DFT results

RhAsTe (P2₁3, No. 198)
functional: r2SCAN
bandgap pressure coefficient α_P: 5.7 meV/GPa
computed volumetric deformation potential of the energy gap: -0.73 eV
computed slope of the minimum direct gap vs. ln(V/V_0): -0.75 eV
hydrostatic bulk modulus: 129 GPa

Li₂TeS₃ (P2₁/c, No. 14)
functional: r2SCAN
bandgap pressure coefficient α_P: -202 meV/GPa
computed volumetric deformation potential of the energy gap: 5.15 eV
computed slope of the minimum direct gap vs. ln(V/V_0): 5.10 eV
hydrostatic bulk modulus: 25.6 GPa

Ba3Sn2VO9 (C2/m)
functional: r2SCAN+U
bandgap pressure coefficient α_P: -8.1 meV/GPa
computed volumetric deformation potential of the energy gap: 1.30 eV
computed slope of the minimum direct gap vs. ln(V/V_0): 1.36 eV
d(log moment)/d(log volume): 0.57
hydrostatic bulk modulus: 160 GPa

ScCuTe₂ (R3m, No. 160)
functional: r2SCAN+rVV10
bandgap pressure coefficient α_P: -55.9 meV/GPa
computed volumetric deformation potential of the energy gap: 3.45 eV
computed slope of the minimum direct gap vs. ln(V/V_0): 1.88 eV
hydrostatic bulk modulus: 61.7 GPa